We ran DD-r²SCANH on TCP (Ca₃(PO₄)₂) [P2₁/c, no. 14] and found that its excess of the least direct gap over the band gap by DD-r2SCANH is 0.17 eV. When Hg2ZnBeS4 [I-4] is calculated with DD-r²SCANH with spin-orbit coupling, the excess of the least direct gap over the band gap by DD-r2SCANH is 0.00 eV. We ran DD-r²SCANH with spin-orbit coupling on the hafnium zirconium oxide Hf₃Zr₅O₁₅ [P1, no. 1] and found that its excess of the least direct gap over the band gap by DD-r2SCANH is 0.14 eV. When aluminium phosphide (AlP) [P2/m, no. 10] is calculated with DD-r²SCANH, the excess of the least direct gap over the band gap by DD-r2SCANH is 0.12 eV. When Ag₂Al₂TeS₃ [C2, no. 5] is calculated with DD-r²SCANH with spin-orbit coupling, the excess of the least direct gap over the band gap by DD-r2SCANH is 0.06 eV. When Zr₅O₄N₄ [F-43m, no. 216] is calculated with DD-r²SCANH with spin-orbit coupling, the excess of the least direct gap over the band gap by DD-r2SCANH is 0.25 eV. We ran DD-r²SCANH with spin-orbit coupling on RaAg2GeS4 [I222] and found that its excess of the least direct gap over the band gap by DD-r2SCANH is 0.17 eV. We ran DD-r²SCANH with spin-orbit coupling on KWO3F [P-6] and found that its excess of the least direct gap over the band gap by DD-r2SCANH is 0.00 eV. When the silver hafnium iridium sulfide AgHfIrS₄ [Imma, no. 74] is calculated with DD-r²SCANH with spin-orbit coupling, the excess of the least direct gap over the band gap by DD-r2SCANH is 0.00 eV. We ran DD-r²SCANH with spin-orbit coupling on MnHfO₄(AsO₄) [P2₁/m, no. 11] and found that its excess of the least direct gap over the band gap by DD-r2SCANH is 0.00 eV. When the barium lead hafnium oxide BaPbHf₂O₆ [Fm-3m, no. 225] is calculated with DD-r²SCANH with spin-orbit coupling, the excess of the least direct gap over the band gap by DD-r2SCANH is 0.00 eV. When calcite-type InBO3 [R-3c] is calculated with DD-r²SCANH with spin-orbit coupling, the excess of the least direct gap over the band gap by DD-r2SCANH is 0.51 eV. We ran DD-r²SCANH on LiCa4B3N6 [Im-3m] and found that its excess of the least direct gap over the band gap by DD-r2SCANH is 0.85 eV. When the lead cadmium sulfide PbCdS₂ [R-3m, no. 166] is calculated with DD-r²SCANH with spin-orbit coupling, the excess of the least direct gap over the band gap by DD-r2SCANH is 0.23 eV. When Zr(TeO₃)₂ [P2₁/c, no. 14] is calculated with DD-r²SCANH with spin-orbit coupling, the excess of the least direct gap over the band gap by DD-r2SCANH is 0.27 eV. When ZnGaSbTe [Pmn2₁, no. 31] is calculated with DD-r²SCANH with spin-orbit coupling, the excess of the least direct gap over the band gap by DD-r2SCANH is 0.00 eV. We ran DD-r²SCANH with spin-orbit coupling on Na2AuAs [Cmcm] and found that its excess of the least direct gap over the band gap by DD-r2SCANH is 0.16 eV. We ran DD-r²SCANH with spin-orbit coupling on Cu₂GaAlSe₂S₂ [C2, no. 5] and found that its excess of the least direct gap over the band gap by DD-r2SCANH is 0.00 eV. We ran DD-r²SCANH with spin-orbit coupling on α-tellurium(IV) oxide and found that its excess of the least direct gap over the band gap by DD-r2SCANH is 0.06 eV. We ran DD-r²SCANH with spin-orbit coupling on the lithium yttrium copper selenide LiY₂CuSe₄ [P2₁/c, no. 14] and found that its excess of the least direct gap over the band gap by DD-r2SCANH is 0.00 eV. We ran DD-r²SCANH on SiN [Pbca] and found that its excess of the least direct gap over the band gap by DD-r2SCANH is 0.00 eV. We ran DD-r²SCANH with spin-orbit coupling on Mg7Cd5O12 [P-3m1] and found that its excess of the least direct gap over the band gap by DD-r2SCANH is 0.00 eV. When the barium zirconium niobium oxide Ba₂ZrNbO₆ [P-3, no. 147] is calculated with DD-r²SCANH with spin-orbit coupling, the excess of the least direct gap over the band gap by DD-r2SCANH is 0.39 eV. When dysprosium(III) oxide (Dy₂O₃) [R-3c, no. 167] is calculated with DD-r²SCANH (remark: 4f levels left out), the excess of the least direct gap over the band gap by DD-r2SCANH is 0.19 eV. When the rubidium scandium aluminum fluoride Rb₃Sc₂AlF₁₂ [P3₁, no. 144] is calculated with DD-r²SCANH with spin-orbit coupling, the excess of the least direct gap over the band gap by DD-r2SCANH is 0.02 eV. We ran DD-r²SCANH with spin-orbit coupling on diarsenic pentoxide (As₂O₅) [C2/c, no. 15] and found that its excess of the least direct gap over the band gap by DD-r2SCANH is 0.02 eV. When (CO₂)(TeF₆) [Cmmm, no. 65] is calculated with DD-r²SCANH with spin-orbit coupling, the excess of the least direct gap over the band gap by DD-r2SCANH is 0.12 eV. We ran DD-r²SCANH with spin-orbit coupling on Ba₇Cl₂F₁₂ [P-6, no. 174] and found that its excess of the least direct gap over the band gap by DD-r2SCANH is 0.00 eV. We ran DD-r²SCANH with spin-orbit coupling on K2CaBr4 [Pbam] and found that its excess of the least direct gap over the band gap by DD-r2SCANH is 0.00 eV. We ran DD-r²SCANH with spin-orbit coupling on TaO(AsO₄) [P4₁2₁2, no. 92] and found that its excess of the least direct gap over the band gap by DD-r2SCANH is 0.00 eV. We ran DD-r²SCANH with spin-orbit coupling on the lithium silver oxide Li₅AgO₄ [Fddd, no. 70] and found that its excess of the least direct gap over the band gap by DD-r2SCANH is 0.11 eV. We ran DD-r²SCANH on (SF6)(F2) [P-1] and found that its excess of the least direct gap over the band gap by DD-r2SCANH is 0.00 eV.